Simulation summary

Task: estimate the DFT (r2SCAN) result for the Ti_{Hf}-Ca_{Hf} complex in baddeleyite-type HfO2 (q = -2).
Answer: net Bader charge of one oxygen atom located 4.2 Å from the centre of the defect -1.35 e and net Bader charge of one hafnium atom located 4.2 Å from the centre of the defect 2.62 e

Q: What does PBEsol on HSE06 geometries give for Cr_{Si} in sinoite (Si2N2O) (charge 0, spin 1, about C1 symmetry, nucleus: Cr with 1 O at 1.73 Å and 3 N at 1.82 to 1.84 Å, part of the defect and with the most spin) (remark: transition-metal guests' couplings missed their lab check; the orbital term is left out, and may be large)?
A: The ⁵³Cr isotropic hyperfine parameter a is 20.6 MHz and the axial part (A∥ − A_iso)/2 of the ⁵³Cr hyperfine tensor is 7.09 MHz.

Task: estimate the PBEsol ΔSCF on r2SCAN+rVV10 geometries result for an N atom (in H7NSi3; bonded to 3 Si) of reacted trisilylamine (split into H7NSi3 (on N) and 2 × H (on Al)) on clean AlN(10-10) (surface concentration Γ = 1.08 nm⁻²) (remark: not checked against measurements; other products may be lower).
Answer: nitrogen 1s core-electron binding energy shift (ΔCEBE) from N bonded to 3 Si in gaseous SiH3(NSi2H6) -0.88 eV

Q: What does ωB97M-V/SMD//B3LYP-D4 with no outer waters give for aqueous [Hf(C2H4NO2)2(OH)4]²⁻ (pentagonal bipyramidal, singlet, ligand bound by 2 amine N and 1 carboxyl O; ligand, in any protonation state: glycinate)?
A: The Hf–O(carboxyl) Wiberg bond index is 0.34, the Wiberg index of the hafnium–amine nitrogen bond is 0.31, the lowest Hf–OH Wiberg bond index is 0.68 and the highest Wiberg bond index (WBI) between Hf and a hydroxide ligand is 0.71.

Task: estimate the harmonic transition-state theory on RPBE//rev-vdW-DF2 result for SiH2I2* → SiHI2* + H* on I-precovered Co/Si-terminated CoSi(100) (5.1 I/nm²) (lateral cell area: 1.17 nm²) (remark: the layer rearranges into a higher form than its reference, and a lower one may exist; the search may have missed a lower arrangement of the layer; any barrier to entering the layer is left out).
Answer: log10 of the reactive sticking coefficient at 300 °C, neglecting site blocking by the layer -20.4

Task: estimate the optB88-vdW//rev-vdW-DF2 result for the Co(CO)* → Co* + CO* step on a CoSi2(111) surface terminated by Si and precovered with 16.1 Si atoms per nm² (lateral cell area: 1.12 nm²) (remark: the same calculation in rev-vdW-DF2 missed its lab check on clean surfaces' barriers; the saddle has no imaginary mode on a rigid slab; the top lies below the separated reactants or products).
Answer: change in apparent activation energy relative to the clean surface, both measured from the gas phase 0.93 eV

Task: estimate the G0W0@ωB97X-D3(BJ)//ωB97X-D3(BJ) result for gaseous RhHCl2 (name: dichlorohydridorhodium) (remark: not checked against measurements; a ground state's spin is unsure).
Answer: electron binding energy of occupied level 13, numbered downward from the highest with degenerate levels taken together 14.1 eV, electron binding energy of occupied level 14, numbered downward from the highest with degenerate levels taken together 14.2 eV, electron binding energy of occupied level 15, numbered downward from the highest with degenerate levels taken together 14.8 eV, electron binding energy of occupied level 16, numbered downward from the highest with degenerate levels taken together 14.8 eV, electron binding energy of occupied level 17, numbered downward from the highest with degenerate levels taken together 15.2 eV and electron binding energy of occupied level 18, numbered downward from the highest with degenerate levels taken together 24.7 eV

Task: estimate the DFT (PBEsol) result for the band of the antisymmetric C-H stretch of CH2 bonded to C and three Mo (one mode per cell) at the reacting site before the step Et* + H* → C2H6 (earlier: C2H6 dissociates at a bond to H) on Mo(110) (clean) (A_cell = 1.1 nm²) (remark: such values missed their lab check in r2SCAN+rVV10).
Answer: band position (harmonic approximation) 2541 1/cm

Q: What does hybrid DFT (HSE06) give for Mo_{i} in zinc-blende GaAs (#216) (spin magnetic moments of 1 and 0 μB in charge states +1 and 0, respectively) (remark: such energies were too low in their lab check)?
A: The vertical PL energy, conduction band electron captured by the defect at q = +1 is 0.33 eV, the vertical defect-to-conduction-band transition energy, initial charge 0 is 0.66 eV, the vertical luminescence energy for valence-band hole capture, initial defect charge 0 is 0.69 eV and the E_abs for hole photoemission to the valence band from q = +1 (vertical) is 1.02 eV.

Q: What does r2SCAN+rVV10 give for the band of the O-H stretch of weakly hydrogen-bonded OH bonded to Si (the highest in wavenumber of 3 such; 2 modes per cell) at the reacting site after the step Zr-O-H* + HfCl4 → Zr-O-HfCl3* + HCl (earlier: ZrCl4 binds at O-H and loses Cl as HCl, then H2O replaces the grafted group's Cl with OH, releasing HCl (three times)) on low-cristobalite SiO2(101) (single-silanol coverage: 4.9 nm⁻²) (A_cell = 1.6 nm²) (remark: such values missed their lab check in r2SCAN+rVV10; the product may have lower forms; rough for a hydrogen-bonded group)?
A: The anharmonic wavenumber estimated from a Morse potential is 3572 1/cm.

Task: estimate the hybrid DFT (HSE06) result for Pd_{Ga} in cubic GaP (spin magnetic moments of 3 and 2 μB in charge states 0 and -1, respectively) (remark: the spin is unsure; such barriers missed their lab check, and real ones can be far lower).
Answer: non-radiative electron-capture barrier by Marcus theory, starting from charge state 0 2.06 eV and activation barrier for capture of a hole at charge -1, Marcus model 0.43 eV

Q: What does LAK on r2SCAN geometries give for a Ga atom (bonded to 4 O; 3.77 Å from the defect) at an O vacancy (charge +2; the missing O was bonded to 2 In, 1 Ga and 1 Zn; nearest metals In at 2.0 Å, Zn at 2.0 Å, In at 2.4 Å, Ga at 2.6 Å and Ga at 3.6 Å) in In-Ga-Zn oxide (amorphous, 2:3:1 metal atomic ratio) (remark: such values missed their lab check; a learned potential made the glass)?
A: The NQCC C_Q for Ga-71 is -10.8 MHz.